| Compound | Space group | System | Functional | Result |
|---|---|---|---|---|
| Mg2Ag3PdAl4 | P1 | - | DFT-r2SCAN | volume 17.0 Å³/atom |
| Sr2Pt3LiSn4 | P-4m2 | - | DFT-r2SCAN | density 8.858 g/cm³; mean distance to the nearest neighbour 2.847 Å; lattice constant a 4.645 Å; lattice constant c 10.79 Å; mean distance from the Li site to its 4 nearest neighbours 2.696 Å |
| CaPdCl6 | R-3m | in the SrPdCl6 lattice | r2SCAN+D3(BJ) | calculated band gap 0.84 eV |
| NiPt3O8 | P-3m1 | +0.75% (0001) biaxial strain | rev-vdW-DF2 | hole mass (harmonic mean over directions) 2.525 m_e; energy relative to the unstrained cell 1.482 meV/atom; mean in-plane stress, positive in tension 2.916 GPa |